With r2SCAN+rVV10, we obtain for the reaction Si-CH3 + HCl → Si-Cl + CH4 of one molecule with one Si-CH3 bond in organosilicate glass (SiCOH) with one methyl group to three Si (modelled as Si30C10O55H30) (at one 1.84 Å bond picked as typical, with the attacked Si bonded to 3 O and 1 C, and the leaving C to 3 H and 1 Si at angles of 107°, 113° and 114° to the bond, at the transition state) (remark: the glass is a bond-switching model) a partial-Hessian imaginary frequency (remaining host atoms fixed) of 240 cm⁻¹, a Si–C distance (attacked atom to leaving atom) of 2.15 Å, a Si(attacked)–Cl(molecule) distance of 2.59 Å, a separation of the migrating hydrogen from the molecule-derived chlorine of 1.89 Å and a separation between the departing carbon and the hydrogen being transferred of 1.17 Å. Calculations on the reaction Si-O + H2O → Si-OH + H-O of one molecule with one Si-O bond in methylated silica glass (SiCOH) with three Si atoms for every two methyl groups (simulation cell Si27C18O45H54) (TS, one representative site with initial d(Si–O) = 1.61 Å and ∠Si–O–Si = 145°, attacked Si neighbors 4 O, leaving O neighbors 2 Si) with r2SCAN+rVV10 (remark: the glass is a bond-switching model) yield a partial-Hessian imaginary frequency (remaining host atoms fixed) of 269 cm⁻¹, a Si–O distance (attacked atom to leaving atom) of 1.84 Å, a Si(attacked)–O(molecule) distance of 1.84 Å, a separation of the migrating hydrogen from the molecule-derived oxygen of 1.39 Å and a separation between the departing oxygen and the hydrogen being transferred of 1.07 Å. Calculations on the reaction Si-N + H2O → Si-OH + H-N of one molecule with one Si-N bond in a-SiBCN (8 at.% H, Si28B24N54C8H10 supercell) (at one 1.71 Å bond picked as typical, with the attacked Si bonded to 3 N and 1 C, and the leaving N to 1 H and 2 Si at angles of 114° and 128° to the bond, at the transition state) with r2SCAN+rVV10 (remark: the glass is a bond-switching model; the attacked bond doesn't fully break) yield a partial-Hessian imaginary frequency (remaining host atoms fixed) of 628 cm⁻¹, a Si–N distance (attacked atom to leaving atom) of 1.83 Å, a Si(attacked)–O(molecule) distance of 2.07 Å, a separation of the migrating hydrogen from the molecule-derived oxygen of 1.40 Å and a separation between the departing nitrogen and the hydrogen being transferred of 1.15 Å. With r2SCAN+rVV10, we obtain for the reaction Si-O + H2 → Si-H + H-O of one molecule with one Si-O bond in CH2-bridged OSG (SiCOH) with CH2 at 25% of the bridging sites (modeled as Si32C16O48H32) (TS, one site selected for a low TS, site geometry: d(Si–O) = 1.63 Å, ∠Si–O–Si = 138°, neighbors: 3 O + 1 C (attacked Si), 2 Si (leaving O)) (remark: the glass is a bond-switching model) a partial-Hessian imaginary frequency (remaining host atoms fixed) of 924 cm⁻¹, a Si–O distance (attacked atom to leaving atom) of 1.84 Å, a r(Si_attacked–H_mol) for the molecule's attacking atom of 1.69 Å, a distance between the attacking H of the molecule and the transferred H of 1.18 Å and a separation between the departing oxygen and the hydrogen being transferred of 1.10 Å. Calculations on the reaction Si-O + H2 → Si-H + H-O of one molecule with one Si-O bond in amorphous-phase SiO2 (at one 1.64 Å bond picked for a low product, with the attacked Si bonded to 4 O, and the leaving O to 2 Si at an angle of 157° to the bond, at the transition state) with r2SCAN+rVV10 (remark: a learned potential made the glass) yield a partial-Hessian imaginary frequency (remaining host atoms fixed) of 908 cm⁻¹, a Si–O distance (attacked atom to leaving atom) of 1.99 Å, a r(Si_attacked–H_mol) for the molecule's attacking atom of 1.59 Å, a distance between the attacking H of the molecule and the transferred H of 1.06 Å and a separation between the departing oxygen and the hydrogen being transferred of 1.17 Å. With r2SCAN+rVV10, we obtain for the reaction Si-C + H2 → Si-H + H-C of one molecule with one Si-C bond in amorphous silicon oxycarbide with 9% C and no H (modelled as Si42C10O64) (at one 1.89 Å bond picked as typical, with the attacked Si bonded to 2 O and 2 C, and the leaving C to 4 Si at angles of 84°, 103° and 112° to the bond, at the transition state) (remark: the glass is a bond-switching model; other bonds change too) a partial-Hessian imaginary frequency (remaining host atoms fixed) of 1183 cm⁻¹, a Si–C distance (attacked atom to leaving atom) of 2.35 Å, a r(Si_attacked–H_mol) for the molecule's attacking atom of 1.61 Å, a distance between the attacking H of the molecule and the transferred H of 1.07 Å and a separation between the departing carbon and the hydrogen being transferred of 1.36 Å. Calculations on the reaction Si-N + H2O → Si-OH + H-N of one molecule with one Si-N bond in silicon-rich hydrogenated amorphous silicon nitride (SiN:H) with 13% H (modelled as Si52N56H16) (at one 1.75 Å bond picked for a low transition state, with the attacked Si bonded to 3 N and 1 Si, and the leaving N to 1 H and 2 Si at angles of 109° and 123° to the bond, at the transition state) with r2SCAN+rVV10 (remark: the glass is a bond-switching model; the attacked bond doesn't fully break) yield a partial-Hessian imaginary frequency (remaining host atoms fixed) of 1127 cm⁻¹, a Si–N distance (attacked atom to leaving atom) of 1.95 Å, a Si(attacked)–O(molecule) distance of 1.85 Å, a separation of the migrating hydrogen from the molecule-derived oxygen of 1.18 Å and a separation between the departing nitrogen and the hydrogen being transferred of 1.35 Å. With r2SCAN+rVV10, we obtain for the reaction Si-O + H2O → Si-OH + H-O of one molecule with one Si-O bond in amorphous Si40O70 (SiOₓ, x = 1.75) (TS, one representative site with initial d(Si–O) = 1.62 Å and ∠Si–O–Si = 125°, attacked Si neighbors 4 O, leaving O neighbors 2 Si) (remark: the glass is a bond-switching model; the highest of 2 saddles) a partial-Hessian imaginary frequency (remaining host atoms fixed) of 696 cm⁻¹, a Si–O distance (attacked atom to leaving atom) of 1.84 Å, a Si(attacked)–O(molecule) distance of 1.81 Å, a separation of the migrating hydrogen from the molecule-derived oxygen of 1.29 Å and a separation between the departing oxygen and the hydrogen being transferred of 1.14 Å. With r2SCAN+rVV10, we obtain for the reaction Si-O + H2 → Si-H + H-O of one molecule with one Si-O bond in amorphous SiOCN with 11% H (modelled as Si40O40N18C10H14) (at one 1.68 Å bond picked for a low transition state, with the attacked Si bonded to 2 O, 1 N and 1 C, and the leaving O to 2 Si at an angle of 153° to the bond, at the transition state) (remark: the glass is a bond-switching model) a partial-Hessian imaginary frequency (remaining host atoms fixed) of 998 cm⁻¹, a Si–O distance (attacked atom to leaving atom) of 2.00 Å, a r(Si_attacked–H_mol) for the molecule's attacking atom of 1.70 Å, a distance between the attacking H of the molecule and the transferred H of 1.04 Å and a separation between the departing oxygen and the hydrogen being transferred of 1.20 Å. With r2SCAN+rVV10, we obtain for the reaction Al-O + NH3 → Al-NH2 + H-O of one molecule with one Al-O bond in amorphous-phase Zr2Al2O7 (at one 1.85 Å bond picked for a low transition state, with the attacked Al bonded to 5 O, and the leaving O to 1 Al and 3 Zr at angles of 91°, 101° and 110° to the bond, at the transition state) (remark: a learned potential made the glass; other bonds change too; the attacked bond doesn't fully break) a partial-Hessian imaginary frequency (remaining host atoms fixed) of 422 cm⁻¹, an Al–O distance (attacked atom to leaving atom) of 1.98 Å, an Al(attacked)–N(molecule) distance of 2.07 Å, a separation of the migrating hydrogen from the molecule-derived nitrogen of 1.49 Å and a separation between the departing oxygen and the hydrogen being transferred of 1.10 Å. Calculations on the reaction P=O + HF → P(F)-OH of one molecule with one P=O bond in phosphosilicate glass with one P to eight Si (modelled as Si32P4O74) (at one 1.45 Å bond picked for a low product, with the attacked P bonded to 4 O, and the double bond's O to 1 P, at the transition state) with r2SCAN+rVV10 (remark: the glass is a bond-switching model) yield a partial-Hessian imaginary frequency (remaining host atoms fixed) of 400 cm⁻¹, a distance from the attacked P to the double bond's O of 1.54 Å, a P(attacked)–F(molecule) distance of 2.21 Å, a separation of the migrating hydrogen from the molecule-derived fluorine of 1.39 Å and a distance from the double bond's O to the transferred H of 1.06 Å. With r2SCAN+rVV10, we obtain for the reaction Si-O + H2O → Si-OH + H-O of one molecule with one Si-O bond in amorphous Al2SiO5 (at one 1.61 Å bond picked for a low transition state, with the attacked Si bonded to 4 O, and the leaving O to 1 Si and 1 Al at an angle of 122° to the bond, at the transition state) (remark: a learned potential made the glass; other bonds change too; the attacked bond doesn't fully break) a partial-Hessian imaginary frequency (remaining host atoms fixed) of 159 cm⁻¹, a Si–O distance (attacked atom to leaving atom) of 1.67 Å, a Si(attacked)–O(molecule) distance of 2.65 Å, a separation of the migrating hydrogen from the molecule-derived oxygen of 1.27 Å and a separation between the departing oxygen and the hydrogen being transferred of 1.16 Å. With r2SCAN+rVV10, we obtain for the reaction Ti-O + NH3 → Ti-NH2 + H-O of one molecule with one Ti-O bond in amorphous TiO2 (at one 1.79 Å bond picked for a low product, with the attacked Ti bonded to 5 O, and the leaving O to 2 Ti at an angle of 138° to the bond, at the transition state) (remark: a learned potential made the glass; other bonds change too; the attacked bond doesn't fully break) a partial-Hessian imaginary frequency (remaining host atoms fixed) of 1227 cm⁻¹, a Ti–O distance (attacked atom to leaving atom) of 2.03 Å, a Ti(attacked)–N(molecule) distance of 1.94 Å, a separation of the migrating hydrogen from the molecule-derived nitrogen of 1.42 Å and a separation between the departing oxygen and the hydrogen being transferred of 1.16 Å. With r2SCAN+rVV10, we obtain for the reaction Si-Si + H2 → Si-H + H-Si of one molecule with one Si-Si bond in hydrogenated amorphous silicon carbide (SiC:H) with 42% H (modelled as Si40C44H60) (at one 2.29 Å bond picked for a low transition state, with the attacked Si bonded to 2 C and 2 Si, and the leaving Si to 1 H, 2 C and 1 Si at angles of 94°, 107° and 116° to the bond, at the transition state) (remark: the glass is a bond-switching model; other bonds change too) a partial-Hessian imaginary frequency (remaining host atoms fixed) of 910 cm⁻¹, a distance between the attacked and leaving Si atoms of 2.48 Å, a r(Si_attacked–H_mol) for the molecule's attacking atom of 1.94 Å, a distance between the attacking H of the molecule and the transferred H of 1.06 Å and a separation between the departing silicon and the hydrogen being transferred of 1.61 Å. Calculations on the reaction Si-O + NH3 → Si-NH2 + H-O of one molecule with one Si-O bond in fluorosilicate glass (SiOF) with 7% F (modelled as Si36F8O68) (at one 1.62 Å bond picked as typical, with the attacked Si bonded to 4 O, and the leaving O to 2 Si at an angle of 141° to the bond, at the transition state) with r2SCAN+rVV10 (remark: the glass is a bond-switching model) yield a partial-Hessian imaginary frequency (remaining host atoms fixed) of 159 cm⁻¹, a Si–O distance (attacked atom to leaving atom) of 2.59 Å, a Si(attacked)–N(molecule) distance of 1.83 Å, a separation of the migrating hydrogen from the molecule-derived nitrogen of 1.07 Å and a separation between the departing oxygen and the hydrogen being transferred of 1.60 Å. With r2SCAN+rVV10, we obtain for the reaction Si-Si + NH3 → Si-NH2 + H-Si of one molecule with one Si-Si bond in amorphous Si44O66 (SiOₓ, x = 1.5) (at one 2.42 Å bond picked for a low transition state, with the attacked Si bonded to 2 O and 2 Si, and the leaving Si to 2 O and 2 Si at angles of 102°, 111° and 117° to the bond, at the transition state) (remark: the glass is a bond-switching model) a partial-Hessian imaginary frequency (remaining host atoms fixed) of 444 cm⁻¹, a distance between the attacked and leaving Si atoms of 3.57 Å, a Si(attacked)–N(molecule) distance of 1.81 Å, a separation of the migrating hydrogen from the molecule-derived nitrogen of 1.15 Å and a separation between the departing silicon and the hydrogen being transferred of 1.96 Å. Calculations on the reaction Si-H + H2S → Si-SH + H2 of one molecule with one Si-H bond in hydrogenated amorphous silicon nitride (SiN:H) with 20% H (modelled as Si44N62H26) (at one 1.48 Å bond picked for a low transition state, with the attacked Si bonded to 1 H and 3 N, and the leaving H to 1 Si, at the transition state) with r2SCAN+rVV10 (remark: the glass is a bond-switching model; other bonds change too) yield a partial-Hessian imaginary frequency (remaining host atoms fixed) of 392 cm⁻¹, a Si–H distance (attacked atom to leaving atom) of 1.82 Å, a Si(attacked)–S(molecule) distance of 2.89 Å, a separation of the migrating hydrogen from the molecule-derived sulfur of 2.02 Å and a distance between the leaving H and the transferred H of 0.82 Å. With r2SCAN+rVV10, we obtain for the reaction Si-CH3 + H2 → Si-H + CH4 of one molecule with one Si-CH3 bond in Si22C22O33H66 model of organosilicate glass (SiCOH) with a methyl-to-silicon ratio of 1 (at the transition state for a single 1.85 Å bond selected for its low TS energy, attacked Si coordinated by 2 O and 2 C, leaving C by 3 H and 1 Si at 111°, 111° and 113° to that bond) (remark: the glass is a bond-switching model; other bonds change too) a partial-Hessian imaginary frequency (remaining host atoms fixed) of 1134 cm⁻¹, a Si–C distance (attacked atom to leaving atom) of 2.17 Å, a r(Si_attacked–H_mol) for the molecule's attacking atom of 1.69 Å, a distance between the attacking H of the molecule and the transferred H of 1.17 Å and a separation between the departing carbon and the hydrogen being transferred of 1.32 Å. Calculations on the reaction Si-H + NH3 → Si-NH2 + H2 of one molecule with one Si-H bond in hydrogenated amorphous SiCN with 39 atomic percent hydrogen (simulated as Si36N22C28H54) (at one 1.49 Å bond picked as typical, with the attacked Si bonded to 2 H and 2 C, and the leaving H to 1 Si, at the transition state) with r2SCAN+rVV10 (remark: the glass is a bond-switching model) yield a partial-Hessian imaginary frequency (remaining host atoms fixed) of 586 cm⁻¹, a Si–H distance (attacked atom to leaving atom) of 2.17 Å, a Si(attacked)–N(molecule) distance of 1.83 Å, a separation of the migrating hydrogen from the molecule-derived nitrogen of 1.09 Å and a distance between the leaving H and the transferred H of 1.38 Å. Calculations on the reaction Hf-O + H2 → Hf-H + H-O of one molecule with one Hf-O bond in amorphous-phase HfSiO4 (at one 2.24 Å bond picked as typical, with the attacked Hf bonded to 6 O, and the leaving O to 1 Si and 2 Hf at angles of 104° and 127° to the bond, at the transition state) with r2SCAN+rVV10 (remark: a learned potential made the glass; the attacked bond doesn't fully break) yield a partial-Hessian imaginary frequency (remaining host atoms fixed) of 173 cm⁻¹, a Hf–O distance (attacked atom to leaving atom) of 3.25 Å, a r(Hf_attacked–H_mol) for the molecule's attacking atom of 2.00 Å, a distance between the attacking H of the molecule and the transferred H of 1.27 Å and a separation between the departing oxygen and the hydrogen being transferred of 1.04 Å. Calculations on the reaction Ge-O + HF → Ge-F + H-O of one molecule with one Ge-O bond in amorphous-phase GeO2 (at one 1.76 Å bond picked as typical, with the attacked Ge bonded to O at 1.74, O at 1.76, O at 1.76 and O at 1.77 Å, and the leaving O to 2 Ge at an angle of 126° to the bond, at the transition state) with r2SCAN+rVV10 (remark: a learned potential made the glass; the attacked bond doesn't fully break) yield a partial-Hessian imaginary frequency (remaining host atoms fixed) of 579 cm⁻¹, a Ge–O distance (attacked atom to leaving atom) of 1.91 Å, a Ge(attacked)–F(molecule) distance of 2.04 Å, a separation of the migrating hydrogen from the molecule-derived fluorine of 1.19 Å and a separation between the departing oxygen and the hydrogen being transferred of 1.21 Å. Calculations on the reaction Si-Si + H2 → Si-H + H-Si of one molecule with one Si-Si bond in hydrogenated amorphous silicon, with 10% H (modelled as H12Si108) (at one 2.36 Å bond picked as typical, with the attacked Si bonded to 4 Si, and the leaving Si to 4 Si at angles of 88°, 102° and 111° to the bond, at the transition state) with r2SCAN+rVV10 (remark: a learned potential made the glass; other bonds change too) yield a partial-Hessian imaginary frequency (remaining host atoms fixed) of 1023 cm⁻¹, a distance between the attacked and leaving Si atoms of 2.79 Å, a r(Si_attacked–H_mol) for the molecule's attacking atom of 1.78 Å, a distance between the attacking H of the molecule and the transferred H of 1.19 Å and a separation between the departing silicon and the hydrogen being transferred of 1.74 Å. With r2SCAN+rVV10, we obtain for the reaction Si-N + HF → Si-F + H-N of one molecule with one Si-N bond in hydrogenated amorphous SiCN with 21 atomic percent hydrogen (simulated as Si46N32C26H28) (at one 1.77 Å bond picked for a low transition state, with the attacked Si bonded to 1 H and 3 N, and the leaving N to 3 Si at angles of 113° and 116° to the bond, at the transition state) (remark: the glass is a bond-switching model) a partial-Hessian imaginary frequency (remaining host atoms fixed) of 110 cm⁻¹, a Si–N distance (attacked atom to leaving atom) of 1.87 Å, a Si(attacked)–F(molecule) distance of 2.31 Å, a separation of the migrating hydrogen from the molecule-derived fluorine of 1.51 Å and a separation between the departing nitrogen and the hydrogen being transferred of 1.07 Å. Calculations on the reaction Ca-O + H2O → Ca-OH + H-O of one molecule with one Ca-O bond in amorphous CaMgSi2O6 (at one 2.36 Å bond picked as typical, with the attacked Ca bonded to 6 O, and the leaving O to 1 Si, 1 Mg and 1 Ca at angles of 104° and 129° to the bond, at the transition state) with r2SCAN+rVV10 (remark: a learned potential made the glass; other bonds change too; the attacked bond doesn't fully break) yield a partial-Hessian imaginary frequency (remaining host atoms fixed) of 82 cm⁻¹, a Ca–O distance (attacked atom to leaving atom) of 2.61 Å, a Ca(attacked)–O(molecule) distance of 2.32 Å, a separation of the migrating hydrogen from the molecule-derived oxygen of 2.06 Å and a separation between the departing oxygen and the hydrogen being transferred of 1.01 Å. With r2SCAN+rVV10, we obtain for the reaction Zr-O + H2O → Zr-OH + H-O of one molecule with one Zr-O bond in amorphous-phase ZrSiO4 (TS, one site selected for low E_TS: d(Zr–O) = 2.09 Å, CN(attacked Zr) = 5 O, CN(leaving O) = 3 Zr, angles to the bond 98° and 149°) (remark: a learned potential made the glass; other bonds change too; the attacked bond doesn't fully break) a partial-Hessian imaginary frequency (remaining host atoms fixed) of 796 cm⁻¹, a Zr–O distance (attacked atom to leaving atom) of 2.24 Å, a Zr(attacked)–O(molecule) distance of 2.48 Å, a separation of the migrating hydrogen from the molecule-derived oxygen of 1.19 Å and a separation between the departing oxygen and the hydrogen being transferred of 1.28 Å. With r2SCAN+rVV10, we obtain for the reaction Si-O + H2 → Si-H + H-O of one molecule with one Si-O bond in borophosphosilicate glass with three B and two P to 14 Si (modelled as Si28B6P4O75) (at one 1.61 Å bond picked as typical, with the attacked Si bonded to 4 O, and the leaving O to 2 Si at an angle of 137° to the bond, at the transition state) (remark: the glass is a bond-switching model) a partial-Hessian imaginary frequency (remaining host atoms fixed) of 828 cm⁻¹, a Si–O distance (attacked atom to leaving atom) of 1.80 Å, a r(Si_attacked–H_mol) for the molecule's attacking atom of 1.66 Å, a distance between the attacking H of the molecule and the transferred H of 1.26 Å and a separation between the departing oxygen and the hydrogen being transferred of 1.07 Å. With r2SCAN+rVV10, we obtain for the reaction Al-N + H2 → Al-H + H-N of one molecule with one Al-N bond in amorphous AlN (at one 2.04 Å bond picked for a low transition state, with the attacked Al bonded to 4 N, and the leaving N to 4 Al at angles of 87°, 114° and 116° to the bond, at the transition state) (remark: a learned potential made the glass) a partial-Hessian imaginary frequency (remaining host atoms fixed) of 283 cm⁻¹, an Al–N distance (attacked atom to leaving atom) of 2.85 Å, a r(Al_attacked–H_mol) for the molecule's attacking atom of 1.85 Å, a distance between the attacking H of the molecule and the transferred H of 0.85 Å and a separation between the departing nitrogen and the hydrogen being transferred of 1.64 Å. With r2SCAN+rVV10, we obtain for the reaction Si-O + H2O → Si-OH + H-O of one molecule with one Si-O bond in amorphous Si4O5N2 (at one 1.62 Å bond picked as typical, with the attacked Si bonded to 4 O, and the leaving O to 2 Si at an angle of 128° to the bond, at the transition state) (remark: a learned potential made the glass; the highest of 2 saddles) a partial-Hessian imaginary frequency (remaining host atoms fixed) of 687 cm⁻¹, a Si–O distance (attacked atom to leaving atom) of 1.83 Å, a Si(attacked)–O(molecule) distance of 1.78 Å, a separation of the migrating hydrogen from the molecule-derived oxygen of 1.38 Å and a separation between the departing oxygen and the hydrogen being transferred of 1.11 Å.